Computed values

With PBEsol, we obtain for the band of the wag of SiH2 bonded to I and O (mixed with the bend of OH bonded to Si; one mode per cell) at the reacting site before the step O-SiH2I* + H2O → O-SiH2(OH)* + HI (earlier: SiH2I2 binds at O-H and loses I as HI) on α-cristobalite SiO2(101) with a single-silanol density of 4.9 nm⁻² (supercell cross-section 1.6 nm²) (remark: not checked against measurements; rough, from few k-points) an infrared band strength per cell, summed over the two in-plane axes of 510 km/mol.
With r2SCAN+rVV10, we obtain for the band of the wag of SiH2 bonded to Si (mixed with the wag of H bonded to two Si; one mode per cell) at the reacting site after the step Si2H6(g) → Si2H5* + H* (at the two atoms of one dimer (bare Si and bare Ge)) on pristine Si(001)(2×1) (supercell cross-section 2.4 nm²) (remark: not checked against measurements; this method's intensities are noisy on Si and Ge, and weak ones by twofold or more; the product may have lower forms) an infrared intensity I⊥ (per cell, field perpendicular to the surface plane) of 26 km/mol.